Calculated properties

With ωB97M-V/SMD//B3LYP-D4, we obtain for the aqueous oxidation of the Si-H bond of Si(OH)-H on an edge of a ten-atom cage cut from silicon and capped with H, as on a (100) face (a cluster model of silicon) by H2O2 with NH3 (3 further explicit waters, etchant at 1 mol/L, its parts already together, multistep oxidation) (remark: this method missed its lab check; probably too high, as this functional overestimates saddles with a long O-O bond) a G_rel of TS2 (H–O formation + Si–H scission + O–O scission + H transfer, 25 °C, zero at isolated reactants) of 82.2 kJ mol⁻¹.
With PBEsol at r2SCAN's lattice, we obtain for a Si vacancy complexed with a P-on-Si substitution in 4H-silicon carbide (space group P63mc) (4H polytype, charge -3, Cs symmetry, local vibrational mode: the highest of 3 found about its light atoms, mainly a stretch of C-P) (remark: the defect has a further local mode, which wasn't calculated) a harmonic frequency of 1021 1/cm.
Calculations on N at the Σ19 (116)[1-10] symmetric tilt grain boundary in bcc W (interstitial, 3.23 solute atoms per nm²) with PBEsol + Landauer transport (remark: the same calculation in r2SCAN missed its lab check on pure metals' clean boundaries; the functionals differ widely on the added resistance; may not be converged) yield an additional specific resistance due to the solute of -0.080 fΩ m², a resistance-area product of 1.10 fΩ m², a mean electron reflection probability of 51.3 % and a Landauer–Büttiker conductance per unit area of 0.4667 ×10¹⁵ S/m².
With PBEsol on HSE06 geometries, we obtain for a Ti-on-Al substitution complexed with a Si-on-Al substitution in aluminum nitride (charge +1, spin 1/2, about C1 symmetry, nucleus: Si with 4 N at 1.75 to 1.78 Å, part of the defect, 3.19 Å from the atom with the most spin) (remark: the isotropic part lacks core polarization) a ²⁹Si Fermi contact term of -33.2 MHz and a ²⁹Si anisotropic HFCC A_aniso (A∥ = A_iso + 2A_aniso) of -1.52 MHz.
With LAK ΔSCF on r2SCAN geometries, we obtain for an O atom (neighbours In at 2.05 Å (which has 4 O), In at 2.11 Å (5 O), In at 2.23 Å (5 O); 2.37 Å from the defect) at an O vacancy holding one H (charge -1; as H on metal; the missing O was bonded to 4 In; nearest metals In at 1.7 Å, In at 1.9 Å, In at 2.6 Å, In at 2.6 Å and In at 4.0 Å) in amorphous In-Ga-Zn oxide (In:Ga:Zn = 10:1:1) (remark: not checked against measurements; a learned potential made the glass; it may ionize in a larger cell; metals trap two of the electrons, and in HSE06 such forms are almost never as stable as charge +1; without the cell's charged background, about 0.2 eV higher per unit of positive charge) an O 1s BE shift vs. mean O BE of the defect-free film of 0.03 eV.
Calculations on AgInP2Se6 monolayer, CuInP2S6 structure type (relaxed from a polar start, dipole pointing down) with HSE06 on r2SCAN+rVV10 geometries (remark: not checked against measurements; it has no polar well) yield a K-point valence band edge referenced to the upper vacuum level of -5.971 eV and a CBM energy at the Γ point referenced to the top-surface vacuum level of -4.118 eV.
With RPBE//rev-vdW-DF2, we obtain for the elementary step SiH2I2(ads) → SiHI2(ads) + H(ads) on CsCl-structured RuSi(110) terminated by both Ru and Si, at PF3 precoverage of 3.1 nm⁻² (lateral cell area: 0.97 nm²) (remark: not checked against measurements; it may split as it lands) a reaction energy at infinite separation of the adsorbed species of -0.90 eV.
Calculations on the band of the rock of CH3 bonded to Si (mixed with the antisymmetric Si-C stretch of CH3 bonded to Si; the 2nd highest in wavenumber of 3 such; 2 modes per cell) at the reacting site before the step O-SiMe3* + GaMe3 → O-GaMe2* + SiMe4 (earlier: SiMe3(NMe2) binds at O-H and loses NMe2 as HNMe2) on OH-terminated α-cristobalite SiO2(101) with 4.9 single Si-OH groups per nm² (A_cell = 1.6 nm²) with r2SCAN+rVV10 (remark: such values missed their lab check in r2SCAN+rVV10) yield a harmonic vibrational frequency (intensity-weighted average) of 763 1/cm and a harmonic wavenumber with deuterium substituted for hydrogen of 621 1/cm.